At the HSE06 level, complex of a three-coordinate vacancy and two tin impurities in polar-phase HfO$_{2}$ for Δμ(O) = −4.5 eV shows a thermal ionization energy of the first trapped electron of 3.24 eV, a photoionization energy of the first trapped electron of 4.75 eV and a binding energy of 0.471 eV.